* Si2CGe (space group Cmm2): PBEsol mean density of states in a window of roughly ±0.4 eV centred on E$_F$ 0.084 states/eV per atom
* antiperovskite Sc3InN (space group Pm-3m), Li substituting for In, 1 in 8: MS-B86bl mean density of states in a window of roughly ±0.4 eV centred on E$_F$ 0.474 states/eV per atom
* MoTaW$_2$ (space group P4/mmm), Sc-for-Ta substitution ($\mathrm{Sc_{Ta}}$), substituted fraction x = 1/8: PBEsol mean density of states in a window of roughly ±0.4 eV centred on E$_F$ 0.464 states/eV per atom
* Au$_4$Cu$_2$Sr$_3$ (space group C2/m), neutral Cu monovacancy ($\mathrm{V_{Cu}}$), simulation box of 27 atoms: PBEsol mean density of states in a window of roughly ±0.4 eV centred on E$_F$ 0.386 states/eV per atom
* GaMgSc (space group P6$_3$/mmc), neutral Ga monovacancy ($\mathrm{V_{Ga}}$), simulation box of 36 atoms: PBEsol mean density of states in a window of roughly ±0.4 eV centred on E$_F$ 0.429 states/eV per atom
* AlCrFe$_2$ (space group P4/mmm), neutral Al monovacancy ($\mathrm{V_{Al}}$), simulation box of 32 atoms: BEEF-vdW mean density of states in a window of roughly ±0.4 eV centred on E$_F$ 1.094 states/eV per atom, spin polarisation near the Fermi level 27.90 %, net magnetic moment of the simulation cell (spin only) 5.232 Bohr magnetons, maximum local spin moment 1.014 Bohr magnetons
* 4Hb-TaS2 (space group P63/mmc), Pd substituting for Ta (site 1 of 2), 1 in 12: LDA mean density of states in a window of roughly ±0.4 eV centred on E$_F$ 0.521 states/eV per atom
* C$_3$OZr$_4$ (space group Cmmm): HSE06 mean density of states in a window of roughly ±0.4 eV centred on E$_F$ 0.211 states/eV per atom, Voigt–Reuss–Hill shear modulus 172.2 GPa, aggregate Young's modulus Y (VRH) 414.9 GPa, Poisson's ratio from the Hill-averaged bulk and shear moduli 0.205, longitudinal wave velocity of the polycrystalline aggregate 8.235 km s⁻¹, transverse acoustic velocity v$_T$ in polycrystalline form 5.017 km s⁻¹
* ordered Zr$_{0.8}$Ti$_{0.2}$N (space group R$\bar{3}$m): vdW-DF mean density of states in a window of roughly ±0.4 eV centred on E$_F$ 0.362 states/eV per atom
* TaRu3Si2 (space group P4/mmm): r2SCAN mean density of states in a window of roughly ±0.4 eV centred on E$_F$ 0.472 states/eV per atom
* Hf3TiN4 (space group P4/mmm), O substituting for N (next to 2 Hf and 4 Ti), 1 in 16: HSEsol mean density of states in a window of roughly ±0.4 eV centred on E$_F$ 0.286 states/eV per atom
* Al$_2$Ni (space group I4/mmm): LDA mean density of states in a window of roughly ±0.4 eV centred on E$_F$ 0.387 states/eV per atom
* As$_3$GaHf$_2$ (space group P$\bar{4}$m2), Hg-for-Ga substitution ($\mathrm{Hg_{Ga}}$), substituted fraction x = 1/8: r2SCAN mean density of states in a window of roughly ±0.4 eV centred on E$_F$ 0.333 states/eV per atom
* CoMg (space group Fd$\bar{3}$m), neutral N interstitial defect ($\mathrm{N_{i}}$), simulation box of 24 atoms: HSE12s mean density of states in a window of roughly ±0.4 eV centred on E$_F$ 0.315 states/eV per atom, spin polarisation near the Fermi level -20.01 %, maximum local spin moment 2.157 Bohr magnetons
* AsCNbZr (space group P$\bar{3}$m1), neutral As on the C site ($\mathrm{As_{C}}$) (next to 6 Nb), simulation box of 32 atoms: r2SCAN mean density of states in a window of roughly ±0.4 eV centred on E$_F$ 0.257 states/eV per atom
* Ta2Si (space group I4/mcm), Bi substituting for Si, 1 in 8: HSE06 mean density of states in a window of roughly ±0.4 eV centred on E$_F$ 0.458 states/eV per atom
* Cl2ITi (space group #63): r2SCAN+D3(BJ) (remark: doubtful: the cell's symmetry or starting geometry may have kept it from a lower structure) mean density of states in a window of roughly ±0.4 eV centred on E$_F$ 0.632 states/eV per atom, spin polarisation near the Fermi level 29.19 %, maximum local spin moment 0.145 Bohr magnetons
* HfOZr (space group Cmmm): r2SCAN+D3(BJ)-ATM mean density of states in a window of roughly ±0.4 eV centred on E$_F$ 0.465 states/eV per atom, enthalpy of mixing ΔH$_{mix}$ from the P42/mnm end members Zr$_2$O and Hf$_2$O 1.174 meV/atom
* ordered Sr$_{1.5}$Ca$_{0.5}$Zn (space group P4/mmm), neutral N interstitial defect ($\mathrm{N_{i}}$), simulation box of 24 atoms: BLYP mean density of states in a window of roughly ±0.4 eV centred on E$_F$ 0.708 states/eV per atom
* Au2In (space group Cmc21), Ge substituting for In, 1 in 12: EV93 mean density of states in a window of roughly ±0.4 eV centred on E$_F$ 0.264 states/eV per atom
* AlPd$_4$ZnZr$_2$ (space group P$\bar{3}$m1): r2SCAN+rVV10 mean density of states in a window of roughly ±0.4 eV centred on E$_F$ 0.547 states/eV per atom
* Ge$_{11}$Sn (space group Pm), neutral Ge monovacancy ($\mathrm{V_{Ge}}$) (site 11 of 11), simulation box of 24 atoms: HSE06 mean density of states in a window of roughly ±0.4 eV centred on E$_F$ 0.123 states/eV per atom
* Mn2N (space group P-31m): PBEsol mean density of states in a window of roughly ±0.4 eV centred on E$_F$ 0.944 states/eV per atom, spin polarisation near the Fermi level 6.91 %, maximum local spin moment 1.672 Bohr magnetons; vs experiment: Mn2N (ξ-Fe2N type, Pbcn): ordered moment = 1.4 μB (for Mn, 230 K, neutron diffraction)
* CuIrNiS$_4$ (space group Imma), neutral Cu interstitial ($\mathrm{Cu_{i}}$), simulation box of 28 atoms: HSE06 mean density of states in a window of roughly ±0.4 eV centred on E$_F$ 0.200 states/eV per atom